Simulation summary

tetragonal Ta3Sb4 [I4/mmm, #139] / PET-OMAD-S (machine-learned potential) / softest optical mode frequency at q = 0 (negative if unstable) 52.81 cm^-1
hunchunite (Au2Pb) / EAM (force field) / softest optical mode frequency at q = 0 (negative if unstable) 45.71 cm^-1